{"formula": "tetragonal La₇Pt₂Zn", "sg": "P4/mbm, no. 127", "xc": "r2SCAN", "V_zz(Zn) [×10²¹ V/m²]": 0.37, "EFG asymmetry (Zn)": 0.00, "magnitude of the Zn quadrupole coupling constant [MHz]": 1.08, "highest nuclear quadrupole resonance frequency of zinc [MHz]": 0.324}
{"formula": "Ho3Ga2", "sg": "I4/mcm", "xc": "r2SCAN", "enthalpy of formation [eV per atom]": -0.65}
{"formula": "rhombohedral Rh₃Cu₅", "sg": "R3̄m, no. 166", "xc": "r2SCAN", "Fermi-level DOS projected onto Rh 4d orbitals (per eV per Rh atom)": 1.64, "Fermi-level DOS projected onto Cu 3d orbitals (per eV per Cu atom)": 0.23}
{"formula": "NaLiCeSe3", "sg": "P21/m", "xc": "r2SCAN+rVV10", "E above hull [meV atom⁻¹]": 47, "E_coh per atom [eV per atom]": 4.15, "crystallographic density D_x [g/cm^3]": 4.63}
{"formula": "monoclinic CaGeSiO₅", "sg": "C2/c, no. 15", "xc": "r2SCAN shifted to the HSE06 gap", "refractive index extrapolated to infinite wavelength": 1.76, "clamped-ion dielectric permittivity ε(∞)": 3.08, "refractive index at 589 nm": 1.77, "birefringence in the long-wavelength limit": 0.036, "birefringence (λ = 589 nm)": 0.037, "V-number": 66}
{"formula": "monoclinic Sr₂RhSnO₆", "sg": "P2₁/c, no. 14", "xc": "r2SCAN", "splitting between the top valence band and the next same-spin band [eV]": 0.00}
{"formula": "NH4Fe3(SO4)2(OH)6", "sg": "C2", "xc": "r2SCAN+U+rVV10", "net magnetic moment μ [μB/atom]": 0.00}
{"formula": "Cu2AuGa", "sg": "Pmmn", "xc": "r2SCAN", "plasma energy [eV]": 7.68, "rms band velocity at the Fermi level [×10⁵ m/s]": 10.2, "resistivity–mean free path product (ρλ) [×10⁻¹⁶ Ω m²]": 8.93, "lowest plasma frequency ω_p [eV]": 6.94, "maximum Drude plasma frequency [eV]": 8.51, "resistivity–mean free path product along the best axis [×10⁻¹⁶ Ω m²]": 7.63}
{"formula": "tetragonal Sc₂CoNiGa₁₀", "sg": "P4/mmm, no. 123", "xc": "r2SCAN", "color coordinate L*": 80, "colour parameter a*": 2, "b* value": -3, "chroma C*": 4}
{"formula": "orthorhombic ZrF₄", "sg": "Ccce, no. 68", "xc": "r2SCAN+rVV10", "electron effective mass along [100] [m0]": 2.9, "m_e* along c [m0]": 2.9}
{"formula": "monoclinic C₉H₁₈N₂O₄", "sg": "P2₁, no. 4", "xc": "r2SCAN+rVV10", "G-modulus [GPa]": 4.5, "Young's modulus (Y) [GPa]": 12.0, "Poisson ratio": 0.32, "crystallographic density D_x [g/cm^3]": 1.28, "hydrostatic bulk modulus [GPa]": 10.3, "elastic anisotropy index Aᵁ": 0.98}
{"formula": "orthorhombic RbIrOsO₆", "sg": "Imma, no. 74", "xc": "r2SCAN", "d_NN(Os–O) [Å]": 1.87, "d_NN(Ir–O) [Å]": 1.92, "d_NN(Rb–O) [Å]": 3.02}
{"formula": "orthorhombic Hf₂InB₂", "sg": "Cmmm, no. 65", "xc": "r2SCAN", "calculated band-gap energy [eV]": 0.00}
{"formula": "monoclinic Ba₂Cu(OH)₆", "sg": "P2₁/c, no. 14", "xc": "r2SCAN", "electron effective mass for density of states calculations [m0]": 15, "electron effective density of states (Nc) at 300 K [per cm³]": 1.5e+21, "energy separation to the next conduction band of the same spin [eV]": 1.93, "m_h* [m0]": 27, "m*_DOS,h [m0]": 16, "N_V (300 K) [per cm³]": 1.6e+21}
{"formula": "triclinic LaAlO₃", "sg": "P1̄, no. 2", "xc": "r2SCAN", "d_NN(Al–O) [Å]": 1.73, "d_NN(La–O) [Å]": 2.37}
{"formula": "ErH3", "sg": "Fm-3m", "xc": "r2SCAN", "stiffness matrix element C11 [GPa]": 108, "stiffness matrix element C12 [GPa]": 107, "stiffness matrix element C44 [GPa]": 109}